{"formula": "polar orthorhombic HfO2 (space group Pca2_1) with 6.25% of the cations replaced by Y and 6.25% by Nb", "case": "0 GPa, one Hf28Y2Nb2O64 quasirandom supercell, spatially uniform +P to −P switching, tetragonal pathway", "xc": "r²SCAN+rVV10", "saddle-point volume per cation site [Å3]": 33.53, "calculated VBM–CBM gap (at the transition state) [eV]": 3.72}
{"formula": "a shorted capacitor of polar (Pca21) Hf0.5Zr0.5O2 (001) between W(110) electrodes", "case": "8 cation planes thick, ordered alloy, bcc W strained to fit the film, abrupt single-domain model, polarization counted from cubic fluorite, with Nb in place of all the outermost cations and 1/2 O added for each outermost cation at its top interface, polarized toward the top interface, planes counted from the interface that the polarization points away from", "xc": "r²SCAN+rVV10", "remark": "not checked against measurements", "layer-averaged cation Bader charge (cation layer 7) [e]": 2.66, "layer-averaged cation Bader charge (cation layer 8) [e]": 2.30}
{"formula": "amorphous InGaZnO4", "case": "O atom (neighbours Ga at 1.86 Å (which has 4 O), Ga at 1.87 Å (4 O), Ga at 2.05 Å (5 O), Zn at 2.17 Å (4 O)), defect-free, quenched sample 7", "xc": "r2SCAN meta-GGA", "remark": "not checked against measurements; a learned potential made the glass", "O 1s binding energy shift without final-state effects, relative to the O average in the defect-free film [eV]": 0.61}
{"formula": "monoclinic HfO2(001) ALD starting surface with 7.6 bridging hydroxyls (OH) per nm²", "case": "reaction O-H* + TaCl5 → O-TaCl4* + HCl (first ligand exchange), 1.06 nm² surface cell", "xc": "ωB97M-V//r²SCAN+rVV10", "remark": "not checked against measurements; other bonds change too", "reaction energy ΔE, separated reactants → separated products [eV]": -2.11, "reaction energy from separated reactants to adsorbed products, before desorption [eV]": -2.66, "E_des (product) [eV]": 0.55}
{"formula": "HfO2/nitrided SiO2 on Si(001)", "case": "O atom (bonded to 2 Si at 1.66 to 1.87 Å with an angle of 118°; 2.8 Å from the defect's centre; 1.3 Å into the amorphous SiO2 from the Si/SiO2 interface at the channel's upper face) at a Si dangling bond (backed by three Si) (charge -1; 0.5 Å into the Si from the Si/SiO2 interface at the channel's upper face) in a stack", "xc": "r²SCAN ΔSCF on HSE06 geometries", "remark": "atoms' shifts narrowly missed their lab check; one small model of the interface", "ΔBE (O 1s, same atom, with defect minus without) [eV]": -1.86}
{"formula": "LiIrB", "sg": "Fddd", "case": "r2SCAN-optimized geometry with lattice parameters a < b < c", "xc": "r²SCAN with spin–orbit coupling", "specific Sharvin conductance, (111) plane [×10¹⁵ S/m²]": 0.128}
{"formula": "Si + Sb system (two neutral atoms in free space)", "case": "classical trajectories on the repulsive branch of the lowest potential curve found, at the stated c.m. energy", "xc": "scalar-relativistic LDA", "remark": "not checked against measurements", "transport cross section at 100 eV [Å²]": 3.96, "transport cross section at 300 eV [Å²]": 2.38, "transport cross section at 1000 eV [Å²]": 1.24}
{"formula": "α-cristobalite SiO2(101) with 4.9 Q³ silanols/nm²", "case": "C atom (in C7H11Ru; bonded to 2 H, C and Ru; one of 2 alike) of the adsorbed product of the step O-H* + Ru(EtCp)(dmpd) → O-Ru(dmpd)* + EtCpH (dmpd = 2,4-dimethylpentadienyl), surface coverage 0.61 nm⁻²", "xc": "r²SCAN+rVV10", "remark": "the product may have lower forms", "minimum bond distance r_min(C–H) [Å]": 1.08, "longest C–H bond [Å]": 1.09, "bond distance R(C–C) [Å]": 1.43, "internuclear distance of the carbon-ruthenium bond [Å]": 2.10, "height above the topmost non-hydrogen atom of the adsorbate-free surface [Å]": 2.3}